First-principles data

OFR2 gives KNa2Ga3Te6 (C2/m) (remark: doubtful: it includes the strain energy of another functional's geometry) an alloy formation enthalpy from the R-3m parent compounds NaGaTe2 and KGaTe2 of 3.730 meV/atom.